Simulation summary

Crystal & Case & Theory & Remark & Result \\
\hline
binding of C4H13N3 to [Ru(H2O)6]³⁺ in water to give [Ru(C4H13N3)(H2O)3]³⁺ and 3 H2O & ligand, in any protonation state: diethylenetriamine & ωB97M-V/SMD//B3LYP-D4 with no outer waters & this method missed its lab check; the method's mean absolute error on like measurements is 8.1 log units & common logarithm of the equilibrium binding constant at 25 °C 43.0; standard Gibbs free energy of reaction at 25 °C -245.5 kJ/mol \\
the aqueous equilibrium [VCl(H2O)5]²⁺ + Cl⁻ ⇌ [VCl2(H2O)4]⁺ + H2O & - & ωB97M-V/SMD//B3LYP-D4 with 12 explicit outer waters & this method missed its lab check; the method's mean absolute error on like measurements is 1.8 log units & common logarithm of the equilibrium binding constant at 25 °C -1.5; standard Gibbs free energy of reaction at 25 °C 8.5 kJ/mol \\
formation of [Zn(C6H5O)(H2O)5]⁺ from [Zn(H2O)6]²⁺ and C6H5O⁻ with release of H2O in aqueous solution & ligand, in any protonation state: phenolate & LC-ωPBE-D3(BJ)/SMD//B3LYP-D4 with no outer waters & the same calculation in ωB97M-V/SMD missed its lab check; the method's mean absolute error on like measurements is 8.8 log units & common logarithm of the equilibrium binding constant at 25 °C 8.4 \\
solution-phase equilibrium C6H12NO4⁻ + [Ni(H2O)6]²⁺ ⇌ [Ni(C6H12NO4)(H2O)2]⁺ + 4 H2O (solvent: water) & ligand, in any protonation state: bicinate & ωB97M-V/SMD//B3LYP-D4 with no outer waters & this method missed its lab check; the method's mean absolute error on like measurements is 8.1 log units & common logarithm of the equilibrium binding constant at 25 °C 18.8; standard Gibbs free energy of reaction at 25 °C -107.5 kJ/mol \\
formation of [Mn(NO3)(H2O)5]⁺ from [Mn(H2O)6]²⁺ and NO3⁻ with release of H2O in aqueous solution & ligand, in any protonation state: nitrate & r2SCAN-D4/SMD//B3LYP-D4 with 12 explicit outer waters & the same calculation in ωB97M-V/SMD missed its lab check; the method's mean absolute error on like measurements is 1.9 log units & common logarithm of the equilibrium binding constant at 25 °C 0.3 \\
[Cr(H2O)6]³⁺(aq) + C3H3N2⁻(aq) ⇌ [Cr(C3H4N2)(OH)(H2O)4]²⁺(aq) + H2O & ligand, in any protonation state: pyrazole & LC-ωPBE-D3(BJ)/SMD//B3LYP-D4 with no outer waters & the same calculation in ωB97M-V/SMD missed its lab check; the method's mean absolute error on like measurements is 8.8 log units & common logarithm of the equilibrium binding constant at 25 °C 30.3 \\
conversion of [Ag(NH3)(H2O)3]⁺ plus NH3 to [Ag(NH3)2]⁺ plus 3 H2O in aqueous medium & - & DLPNO-CCSD(T)/CBS//B3LYP-D4 plus ωB97M-V/SMD solvation with no outer waters & the same calculation in ωB97M-V/SMD missed its lab check; the method's mean absolute error on like measurements is 9.5 log units & common logarithm of the equilibrium binding constant at 25 °C 11.5 \\
solution-phase equilibrium C2H4NO2⁻ + [Hg(H2O)6]²⁺ ⇌ [Hg(C2H5NO2)(OH)]⁺ + 5 H2O (solvent: water) & ligand, in any protonation state: glycinate & PBE0-D3(BJ)/SMD//B3LYP-D4 with no outer waters & the same calculation in ωB97M-V/SMD missed its lab check; the method's mean absolute error on like measurements is 8.8 log units & common logarithm of the equilibrium binding constant at 25 °C 22.8 \\
complex formation step NH3 + [Bi(NH3)(H2O)7]³⁺ ⇌ [Bi(NH3)2(H2O)6]³⁺ + H2O in aqueous medium & - & PBE0-D3(BJ)/SMD//B3LYP-D4 with no outer waters & the same calculation in ωB97M-V/SMD missed its lab check; the method's mean absolute error on like measurements is 8.8 log units & common logarithm of the equilibrium binding constant at 25 °C 5.7 \\
aqueous equilibrium [Ce(H2O)9]⁴⁺ + F⁻ ⇌ [CeF(H2O)7]³⁺ + 2 H2O & - & ωB97M-V/C-PCM//B3LYP-D4 with no outer waters & the same calculation in ωB97M-V/SMD missed its lab check & common logarithm of the equilibrium binding constant at 25 °C 35.1 \\
the aqueous equilibrium [Zn(H2O)6]²⁺ + C2H3N3 ⇌ [Zn(C2H3N3)(H2O)5]²⁺ + H2O & ligand, in any protonation state: 1,2,4-triazole & ωB97M-V/SMD//B3LYP-D4 with 12 explicit outer waters & this method missed its lab check; the method's mean absolute error on like measurements is 1.8 log units & common logarithm of the equilibrium binding constant at 25 °C 3.9; standard Gibbs free energy of reaction at 25 °C -22.3 kJ/mol \\
reaction of [Cu(C2H8N2)(H2O)]⁺ with C2H8N2 in water to give [Cu(C2H8N2)2]⁺ and H2O & ligand, in any protonation state: ethylenediamine & ωB97M-V/C-PCM//B3LYP-D4 with no outer waters & the same calculation in ωB97M-V/SMD missed its lab check & common logarithm of the equilibrium binding constant at 25 °C 9.5 \\
the aqueous equilibrium [La(HO2)(H2O)7]²⁺ + HO2⁻ ⇌ [La(HO2)2(H2O)5]⁺ + 2 H2O & ligand, in any protonation state: peroxide & r2SCAN-D4/SMD//B3LYP-D4 with 12 explicit outer waters & the same calculation in ωB97M-V/SMD missed its lab check; the method's mean absolute error on like measurements is 1.9 log units & common logarithm of the equilibrium binding constant at 25 °C 1.6 \\
formation of [Ru(NH3)2(H2O)4]²⁺ from [Ru(NH3)(H2O)5]²⁺ and NH3 in aqueous solution with release of H2O & - & r2SCAN-D4/SMD//B3LYP-D4 with no outer waters & the same calculation in ωB97M-V/SMD missed its lab check; the method's mean absolute error on like measurements is 8.8 log units & common logarithm of the equilibrium binding constant at 25 °C 9.5 \\
the aqueous equilibrium [Au(H2O)2]⁺ + SO3²⁻ ⇌ [Au(SO3)(H2O)]⁻ + H2O & ligand, in any protonation state: sulfite & ωB97M-V/SMD//B3LYP-D4 with 12 explicit outer waters & this method missed its lab check; the method's mean absolute error on like measurements is 1.8 log units & common logarithm of the equilibrium binding constant at 25 °C 17.0; standard Gibbs free energy of reaction at 25 °C -97.1 kJ/mol \\
the aqueous equilibrium [Ni(H2O)6]²⁺ + Cl⁻ ⇌ [NiCl(H2O)5]⁺ + H2O & - & PBE0-D3(BJ)/SMD//B3LYP-D4 with no outer waters & the same calculation in ωB97M-V/SMD missed its lab check; the method's mean absolute error on like measurements is 8.8 log units & common logarithm of the equilibrium binding constant at 25 °C 9.4 \\
binding of C2O4²⁻ to [Al(C2O4)(H2O)4]⁺ in water to give [Al(C2O4)2(H2O)2]⁻ and 2 H2O & ligand, in any protonation state: oxalate & ωB97M-V/SMD//B3LYP-D4 with 12 explicit outer waters & this method missed its lab check; the method's mean absolute error on like measurements is 1.8 log units & common logarithm of the equilibrium binding constant at 25 °C 5.1; standard Gibbs free energy of reaction at 25 °C -28.9 kJ/mol \\
conversion of [Cu(H2O)4]⁺ plus C3H10N2 to [Cu(C3H10N2)(H2O)]⁺ plus 3 H2O in aqueous medium & ligand, in any protonation state: 1,3-diaminopropane & r2SCAN-D4/SMD//B3LYP-D4 with 12 explicit outer waters & the same calculation in ωB97M-V/SMD missed its lab check; the method's mean absolute error on like measurements is 1.9 log units & common logarithm of the equilibrium binding constant at 25 °C 8.2 \\
the aqueous equilibrium [Ga(H2O)6]³⁺ + NCS⁻ ⇌ [Ga(NCS)(H2O)5]²⁺ + H2O & ligand, in any protonation state: thiocyanate & PBE0-D3(BJ)/SMD//B3LYP-D4 with no outer waters & the same calculation in ωB97M-V/SMD missed its lab check; the method's mean absolute error on like measurements is 8.8 log units & common logarithm of the equilibrium binding constant at 25 °C 10.4 \\
Cl⁻ coordination to aqueous [BiCl3(H2O)3] forming [BiCl4(H2O)2]⁻ with loss of H2O & - & DLPNO-CCSD(T)/CBS//B3LYP-D4 plus ωB97M-V/SMD solvation with no outer waters & the same calculation in ωB97M-V/SMD missed its lab check; the method's mean absolute error on like measurements is 9.5 log units & common logarithm of the equilibrium binding constant at 25 °C 8.0 \\
the aqueous equilibrium [Co(H2O)6]²⁺ + C6H5N3 ⇌ [Co(C6H5N3)(H2O)5]²⁺ + H2O & ligand, in any protonation state: benzotriazole & r2SCAN-D4/SMD//B3LYP-D4 with no outer waters & the same calculation in ωB97M-V/SMD missed its lab check; the method's mean absolute error on like measurements is 8.8 log units & common logarithm of the equilibrium binding constant at 25 °C 0.9 \\
aqueous-phase conversion of [Co(H2O)6]³⁺ to [CoF(H2O)5]²⁺ by coordination of F⁻ and loss of H2O & - & ωB97M-V/SMD//B3LYP-D4 with no outer waters & this method missed its lab check; the method's mean absolute error on like measurements is 8.1 log units & common logarithm of the equilibrium binding constant at 25 °C 22.7; standard Gibbs free energy of reaction at 25 °C -129.5 kJ/mol \\
aqueous-phase ligand substitution [Fe(H2O)6]²⁺ + C3H2O4²⁻ → [Fe(C3H2O4)(H2O)4] + 2 H2O & ligand, in any protonation state: malonate & PBE0-D3(BJ)/SMD//B3LYP-D4 with no outer waters & the same calculation in ωB97M-V/SMD missed its lab check; the method's mean absolute error on like measurements is 8.8 log units & common logarithm of the equilibrium binding constant at 25 °C 13.0 \\
[In(H2O)6]³⁺(aq) + C2H3O3⁻(aq) ⇌ [In(C2H3O3)(H2O)4]²⁺(aq) + 2 H2O & ligand, in any protonation state: glycolate & LC-ωPBE-D3(BJ)/SMD//B3LYP-D4 with no outer waters & the same calculation in ωB97M-V/SMD missed its lab check; the method's mean absolute error on like measurements is 8.8 log units & common logarithm of the equilibrium binding constant at 25 °C 10.4 \\
solution-phase equilibrium NO2⁻ + [Ni(H2O)6]²⁺ ⇌ [Ni(NO2)(H2O)4]⁺ + 2 H2O (solvent: water) & ligand, in any protonation state: nitrite & r2SCAN-D4/SMD//B3LYP-D4 with no outer waters & the same calculation in ωB97M-V/SMD missed its lab check; the method's mean absolute error on like measurements is 8.8 log units & common logarithm of the equilibrium binding constant at 25 °C 5.9 \\
F⁻ coordination to aqueous [RuF4(H2O)2] forming [RuF5(H2O)]⁻ with loss of H2O & - & r2SCAN-D4/SMD//B3LYP-D4 with no outer waters & the same calculation in ωB97M-V/SMD missed its lab check; the method's mean absolute error on like measurements is 8.8 log units & common logarithm of the equilibrium binding constant at 25 °C 17.4 \\
aqueous equilibrium [Co(H2O)6]³⁺ + C6H5O7³⁻ ⇌ [Co(C6H5O7)(H2O)3] + 3 H2O & ligand, in any protonation state: citrate & ωB97M-V/SMD//B3LYP-D4 with no outer waters & this method missed its lab check; the method's mean absolute error on like measurements is 8.1 log units & common logarithm of the equilibrium binding constant at 25 °C 45.7; standard Gibbs free energy of reaction at 25 °C -260.6 kJ/mol \\
reaction of [Au(H2O)2]⁺ with NH2OH in water to give [Au(NH2OH)(H2O)]⁺ and H2O & ligand, in any protonation state: hydroxylamine & PBE0-D3(BJ)/SMD//B3LYP-D4 with 12 explicit outer waters & the same calculation in ωB97M-V/SMD missed its lab check; the method's mean absolute error on like measurements is 2.2 log units & common logarithm of the equilibrium binding constant at 25 °C 9.1 \\
the aqueous equilibrium [Ni(H2O)6]²⁺ + C3H10N2 ⇌ [Ni(C3H10N2)(H2O)4]²⁺ + 2 H2O & ligand, in any protonation state: 1,3-diaminopropane & ωB97M-V/SMD//B3LYP-D4 with 12 explicit outer waters & this method missed its lab check; the method's mean absolute error on like measurements is 1.8 log units & common logarithm of the equilibrium binding constant at 25 °C 11.6; standard Gibbs free energy of reaction at 25 °C -66.4 kJ/mol \\
the aqueous equilibrium [CdCl(H2O)5]⁺ + Cl⁻ ⇌ [CdCl2(H2O)4] + H2O & - & ωB97M-V/SMD//B3LYP-D4 with no outer waters & this method missed its lab check; the method's mean absolute error on like measurements is 8.1 log units & common logarithm of the equilibrium binding constant at 25 °C 8.1; standard Gibbs free energy of reaction at 25 °C -46.1 kJ/mol \\
aqueous-phase ligand substitution [Ru(H2O)6]²⁺ + C2O4²⁻ → [Ru(C2O4)(H2O)4] + 2 H2O & ligand, in any protonation state: oxalate & r2SCAN-D4/SMD//B3LYP-D4 with 12 explicit outer waters & the same calculation in ωB97M-V/SMD missed its lab check; the method's mean absolute error on like measurements is 1.9 log units; a structure keeps a stray imaginary mode & common logarithm of the equilibrium binding constant at 25 °C 9.1 \\
SO4²⁻ binding to [Co(H2O)6]³⁺ in water to give [Co(SO4)(H2O)5]⁺ with release of H2O & ligand, in any protonation state: sulfate & DLPNO-CCSD(T)/CBS//B3LYP-D4 plus ωB97M-V/SMD solvation with no outer waters & the same calculation in ωB97M-V/SMD missed its lab check; the method's mean absolute error on like measurements is 9.5 log units & common logarithm of the equilibrium binding constant at 25 °C 23.1 \\